Simulation summary

With G₀W₀@r2SCAN, we obtain for ordered Mg0.5Zn0.5S [P-4m2] a p-type Fermi surface complexity factor N_v*K* from G0W0 of 2.2, a single-shot GW effective mass of holes in the lightest direction of 1.20 m_e, a G0W0 hole effective mass along the heaviest direction of 1.34 m_e, an assured p-type complexity factor calculated with G0W0 of 2.2 and an assured DOS mass m_d* for holes from G₀W₀ of 2.12 m_e.
Calculations on Mg2N4SiSn [I-42m] with G₀W₀@r2SCAN yield a p-type Fermi surface complexity factor N_v*K* from G0W0 of 4.1, a single-shot GW effective mass of holes in the lightest direction of 1.04 m_e, an assured p-type complexity factor calculated with G0W0 of 4.1 and an assured DOS mass m_d* for holes from G₀W₀ of 3.98 m_e.
With G₀W₀@r2SCAN, we obtain for Ag2BeGeS4 [I-4] a p-type Fermi surface complexity factor N_v*K* from G0W0 of 1.9, a single-shot GW effective mass of holes in the lightest direction of 1.07 m_e, a G0W0 hole effective mass along the heaviest direction of 1.26 m_e, an assured p-type complexity factor calculated with G0W0 of 1.3 and an assured DOS mass m_d* for holes from G₀W₀ of 1.23 m_e.
With G₀W₀@r2SCAN, we obtain for beta-NaFeO2-type lithium thioindate a p-type Fermi surface complexity factor N_v*K* from G0W0 of 1.2, a single-shot GW effective mass of holes in the lightest direction of 1.28 m_e, a G0W0 hole effective mass along the heaviest direction of 2.01 m_e, an assured p-type complexity factor calculated with G0W0 of 1.2 and an assured DOS mass m_d* for holes from G₀W₀ of 1.68 m_e.